First-principles data

bare Cu2O(111), C atom (bonded to 3 H and Si; one of 3 alike) of intact adsorbed SiMe3(NMe2), coverage 0.81 per nm² | PBEsol ΔSCF on r²SCAN+rVV10 geometries (remark: its lab check passed, but had no case like this; another termination may be more stable; the surface is metastable, as it has a lower form) | core-level C 1s binding energy (from the vacuum level of the adsorbate-free surface, calibrated to one measured line): 289.46 eV
α-alumina, Hf–Y complex (Hf$_\text{Al}$–Y$_\text{Al}$), charge-state-specific ground-state geometry | DD-r²SCAN (remark: not checked against measurements) | relaxation volume (charge 0): 25.1 Å³
amorphous 1:4:1 indium-gallium-zinc oxide, 11 O atoms (those within 4 Å of the defect) at interstitial H (charge -1; as H on metal; nearest metals Ga at 1.7 Å, Ga at 1.8 Å, Ga at 2.6 Å, Zn at 2.7 Å and In at 3.1 Å) | r²SCAN (remark: not checked against measurements; a learned potential made the glass; usually not the lowest form at this charge; without the cell's charged background, about 0.2 eV higher per unit of positive charge) | mean initial-state O 1s binding-energy shift (relative to the same atoms without the defect): -0.09 eV
one Ne atom on free-standing monolayer 1H-WS2 with a vacancy of one W and three of its S neighbours (cut from the upper face), in its physisorption well on the way out below | r²SCAN+rVV10 (remark: the defect has reconstructed, with an atom moved to another site) | net spin moment: 0.00 μB
Ge [Fd-3m], Bi on Ge's site at the 90° Shockley partial, Burgers vector 1/6⟨112⟩, line along ⟨110⟩, glide plane (111), core structure: glide set, with the double-period reconstruction, one defect per 16.1 Å of line | r²SCAN | distance from Bi to its nearest atom (at the core, charge +1): 2.72 Å | Löwdin charge of Bi (at the core, charge +1): 0.32 e | distance of its best site from the core's centre (charge +1): 4.2 Å | excess Voronoi volume of its best site in the clean core (charge +1): 7.2 %
clean Rh(111), ordered monolayer of the thiol C7H8S (R-SH → RS* + ½ H2, R = benzyl), surface density 4.6 molecules per nm², 2 in each cell | optB88-vdW on rev-vdW-DF2 geometries (remark: not checked against measurements) | reaction energy per molecule (from the uncoated surface and the gas, negative if favourable): -2.30 eV
Te on Si's site near the interface of pseudomorphic Si0.75Ge0.25 on Si(001), 2.0 Å into the Si from interface 1, at a site bonded to 4 Si | HSE (remark: one site in one model) | net spin moment (charge state 0): 0.00 μB | length of the Te atom's shortest bond, to Si (charge state 0): 2.647 Å | intrinsic atomic orbital (IAO) charge of the Te atom (charge state 0): 0.26 e
tetragonal KNbO$_{3}$(001) thin film (space group P4mm) with silver (001) top and bottom electrodes shorted together, 17 cation planes thick, ending in NbO2, fcc Ag strained to fit the film, started as one domain, polarity named as it started | r²SCAN+rVV10 (remark: not checked against measurements; the film split into two opposed domains, so its polarization and field are only means; sensitive to the k-mesh; carriers spilled into the film in r2SCAN+rVV10, so barriers and fields reflect a pinned band edge, not the interface; rough, as the potential in the film isn't linear) | electric displacement field in the film's middle: 9.4 μC/cm²
amorphous SiO2 with 4.1 OH per nm², band of the O-H stretch of hydrogen-bonded OH bonded to Hf (one mode per cell) at the reacting site before the step O-H* + O-Hf(OH)3* → (O)2Hf(OH)2* + H2O (earlier: HfCl4 binds at O-H and loses Cl as HCl, then H2O replaces the grafted group's Cl with OH, releasing HCl (three times)), 1.5 nm² cell | r²SCAN+rVV10 (remark: such values missed their lab check in r2SCAN+rVV10; one small patch, and a learned potential made the glass) | harmonic wavenumber: 3777 cm-1 | harmonic wavenumber with D in place of H: 2751 cm-1
hydroxylated m-HfO$_{2}$($\bar{1}$11) surface with terminal OH, bridging OH and H$_{2}$O coverages of 2.3, 2.3 and 2.3 nm⁻², surface O atom (bonded to H and Hf, and to Ga of the adsorbate; accepting an H bond from O; 0.3 Å below the adsorbate-free surface's top heavy atom) beside the adsorbed product of the step O-H* + GaMe3 → O-GaMe2* + CH4, adsorbed at a surface density of 0.76 × 10¹⁴ per cm² | HSE06 ΔSCF on r²SCAN+rVV10 geometries (remark: its lab check passed, but had no case like this; the product may have lower forms) | core-level O 1s binding energy (from the vacuum level of the adsorbate-free surface, calibrated to one measured line): 536.61 eV | core-level O 1s binding-energy shift (relative to the substrate's own line): 1.89 eV
the transition state of the gas-phase ligand exchange MoO2Cl2 + BBr3 → MoO2BrCl + BBr2Cl, singlet path, step 1 of 2 | ωB97X-D3(BJ) | B-Cl distance (bond that the reaction forms): 2.32 Å | B-Cl Mayer bond order (bond that the reaction forms): 0.41
hexagonal tantalum disilicide [P6$_{2}$22], isolated 0.66 nm thick (0001) slab, number of atomic layers: 3, T: 300 K, transport axis: [11$\bar{2}$0] | PBEsol + non-self-consistent spin-orbit coupling on rescaled r²SCAN geometries (remark: not checked against measurements) | ballistic conductance per width: 5.75 G₀/nm | ballistic conductance per cross-sectional area: 0.681 ×10¹⁵ S/m² | ratio to the bulk's ballistic conductance per area: 1.83 | ratio to the bulk's conductivity (at the same constant relaxation time): 1.52
β-Si$_{3}$N$_{4}$(0001) (6.0 OH/nm², 6.0 NH/nm²), B atom (bonded to 3 F, and to O of the surface) of intact adsorbed BF3, adsorbed at a surface density of 0.67 × 10¹⁴ per cm² | HSE06 ΔSCF on r²SCAN+rVV10 geometries (remark: not checked against measurements; the surface is metastable, as it has a lower form; a bond of the surface opens) | core-level B 1s binding-energy shift (relative to B bonded to 3 F in gaseous BF3): -3.95 eV
the reaction HfH(NH)F* → Hf(NH)F* + H* on Hf/N-terminated HfN(100) | RPBE//rev-vdW-DF2 | activation barrier from the adsorbed reactant: 1.07 eV
wurtzite indium nitride, B incorporated on the In sublattice, q = +1, spin 1/2, with off-center relaxation of B, defects at 1×10²⁶ m⁻³, phonon-electron scattering omitted | r²SCAN + T-matrix and Boltzmann transport (remark: this method missed its lab check on dopants that give free carriers; the defect's scattering is probably a little low; leaves out scattering by the defect's spin or reorientation) | mean phonon-defect scattering rate from the force-constant change alone (0.5 THz): 0.036 ns⁻¹ | mean phonon-defect scattering rate from the force-constant change alone (1 THz): 0.60 ns⁻¹ | mean phonon-defect scattering rate from the force-constant change alone (1.5 THz): 3.7 ns⁻¹ | mean phonon-defect scattering rate from the force-constant change alone (2 THz): 18 ns⁻¹ | mean phonon-defect scattering rate from the force-constant change alone (3 THz): 66 ns⁻¹ | mean phonon-defect scattering rate from the force-constant change alone (4 THz): 72 ns⁻¹
SiCl$_{3}$OH(ads) → SiCl$_{3}$(ads) + OH(ads) on Mo$_{3}$Si(110) (Si termination, O precoverage 11.8 nm⁻²), surface cell area 1.35 nm² | rev-vdW-DF2 (remark: this method missed its lab check on clean surfaces' barriers; the layer has a lower arrangement that the search missed; the surface itself rearranges; only an estimate, as no saddle converged) | energy of the transition state relative to the gas-phase reactant: 0.98 eV | energy of the transition state less that on the clean surface, both relative to the gas: 1.29 eV
dangling bond on a Si atom back-bonded to three Si, near the interface between SiO$_{2}$ and Si-strained Si$_{0.75}$Ge$_{0.25}$(001), 0.8 Å into the Si0.75Ge0.25 from interface 2, total charge 0, reaction: Si-F → bare Si + F in a nearby bond | RPBE (remark: one path at one site in one model; the bonds that change differ from those named; the products have a lower arrangement; not checked against measurements) | reverse barrier: 0.11 eV | reaction energy (final less initial state): 2.12 eV
In-Ga-O in the amorphous phase (In:Ga at. ratio 1:5), In atom (neighbours O at 2.09, 2.12, 2.12, 2.20, 2.22 and 2.62 Å; nearest metal Ga at 2.93 Å; 3.94 Å from the defect) at an O vacancy with one H 3.3 Å away (charge 0; as H on metal; the missing O was bonded to 3 Ga; the metals nearest to the vacant site are Ga at 1.4 Å, Ga at 1.8 Å, Ga at 2.2 Å, Ga at 3.2 Å and Ga at 3.6 Å) | HSE06 on r²SCAN geometries (remark: not checked against measurements; a learned potential made the glass; this method's Ga and In couplings were 30 to 70% too small in two measured radicals; the isotropic part lacks core polarization; this form is never the stable one in HSE06) | isotropic ¹¹⁵In hyperfine coupling: 32.5 MHz | principal ¹¹⁵In hyperfine value (smallest in size): 32.1 MHz | principal ¹¹⁵In hyperfine value (middle in size): 32.2 MHz | principal ¹¹⁵In hyperfine value (largest in size): 33.1 MHz
In-Ga-O in the amorphous phase (In:Ga at. ratio 3:1), In atom (bonded to 6 O; 3.71 Å from the defect) at an O vacancy holding two H (charge +2; as one H on metal and a hydroxyl; the missing O was bonded to 2 In and 2 Ga; nearest metals Ga at 1.8 Å, In at 2.4 Å, Ga at 2.4 Å, In at 2.4 Å and Ga at 3.4 Å) | HSE06 on r²SCAN geometries (remark: such values missed their lab check, which had only other elements; a learned potential made the glass) | quadrupole coupling C_Q of ¹¹⁵In: -297 MHz
amorphous In-Ga-Zn oxide (In:Ga:Zn = 3:2:1), In atom (bonded to 6 O; 3.39 Å from the defect) at an O vacancy (charge +2; the missing O was bonded to 1 In and 2 Ga; nearest metals In at 2.3 Å, Ga at 2.3 Å, Ga at 2.4 Å, In at 2.9 Å and In at 3.4 Å) | r²SCAN (remark: not checked against measurements; a learned potential made the glass; includes a lasting rearrangement of the glass; without the cell's charged background, about 0.2 eV higher per unit of positive charge; with the core hole its sign may differ) | initial-state In 1s binding-energy shift (relative to its element's mean in the defect-free film): -0.27 eV | initial-state In 1s binding-energy shift (relative to the same atom without the defect): 0.03 eV
AbbA BaC-stacked antiparallel bilayer of CdI$_{2}$-type ZnCl$_{2}$ on GaS, stacking written from the bottom layer up, anion sites capitalized, lattice mismatch fully accommodated by strain | optB86b-vdW (remark: not checked against measurements) | valence band maximum relative to the vacuum above: -6.342 eV | conduction band minimum relative to the vacuum above: -3.809 eV
amorphous Si$_{40}$O$_{70}$ (SiOₓ, x = 1.75), reaction Si-O + H2 → Si-H + H-O of one molecule with one Si-O bond, single typical site: bond length 1.61 Å, Si under attack with 4 O neighbors, departing O with 2 Si neighbors and a bond angle of 123° | transition-state theory on r²SCAN+rVV10 (remark: not checked against measurements; the glass is a bond-switching model; may be several orders of magnitude too high; the highest of 2 saddles; no tunnelling or back reaction) | log10 of the rate constant in s⁻¹ (once the molecule is beside the bond, 25 °C): -38.5 | log10 of the rate per bond in s⁻¹ (in equilibrium with the gas at 1 bar, 25 °C): -41.0
CHOH on (CH$_{3}$)$_{3}$CN/Mo(110) at a precoverage of 1.7 (CH$_{3}$)$_{3}$CN/nm², surface cell area 1.75 nm² | rev-vdW-DF2 | shortest bond from adsorbate C to surface Mo: 2.11 Å | shortest bond from adsorbate H to surface Mo: 2.06 Å | shortest bond from adsorbate O to surface Mo: 2.31 Å | C-H bond length within the adsorbate: 1.15 Å | C-O bond length within the adsorbate: 1.46 Å | O-H bond length within the adsorbate: 0.98 Å
hexagonal ruthenium [P6$_{3}$/mmc], randomly distributed substitutional Ir on Ru sites, mean over directions with stationary atoms, 6.2 defects for every 100 sites of the host lattice | LDA + Kubo-Greenwood on PBEsol geometries (remark: the extrapolation to zero broadening is over 20% unsure; may be somewhat high, as the method gives the perfect crystal a resistivity too; spin-orbit coupling, which is left out, would probably raise it) | residual resistivity: 0.84 μΩ cm | residual resistivity per defect concentration: 0.13 μΩ cm per % of sites